- a-InGaZnO (In:Ga:Zn = 4:1:1), O atom (bonded to 3 In; 2.88 Å from the defect) at an O vacancy with one H 2.5 Å away (charge -1; as H on metal; the missing O was bonded to 4 In; the metals nearest to the vacant site are In at 1.9 Å, In at 2.0 Å, In at 2.0 Å, In at 2.4 Å and In at 3.7 Å): HSE06 on r2SCAN geometries (remark: such values missed their lab check; a learned potential made the glass; the structure isn't a minimum in HSE06; it may ionize in a larger cell; metals trap two of the electrons, and in HSE06 such forms are almost never as stable as charge +1; includes a lasting rearrangement of the glass) ¹⁷O quadrupole coupling C_Q (eQV_zz/h) 5.87 MHz
- amorphous Ga2O3, O atom (bonded to 3 Ga at 1.81 to 2.00 Å), pristine, quenched model 5: HSE06 on r2SCAN geometries (remark: such values missed their lab check; a learned potential made the glass) ¹⁷O quadrupole coupling C_Q (eQV_zz/h) 5.47 MHz
- a-InGaZnO (In:Ga:Zn = 3:1:2), O atom (bonded to 1 Ga and 3 Zn; 2.65 Å from the defect) at interstitial H (charge -1; as H on metal; nearest metals In at 1.8 Å, Zn at 2.0 Å, Ga at 2.7 Å, In at 2.8 Å and Zn at 2.9 Å): HSE06 on r2SCAN geometries (remark: such values missed their lab check; a learned potential made the glass; usually not the lowest form at this charge; includes a lasting rearrangement of the glass) ¹⁷O quadrupole coupling C_Q (eQV_zz/h) 4.04 MHz
- amorphous In-Ga-Zn oxide (In:Ga:Zn = 5:1:3), O atom (bonded to 2 In and 1 Ga at 1.81 to 2.20 Å), defect-free, quenched sample 5: HSE06 on r2SCAN geometries (remark: such values missed their lab check; a learned potential made the glass) ¹⁷O quadrupole coupling C_Q (eQV_zz/h) 5.47 MHz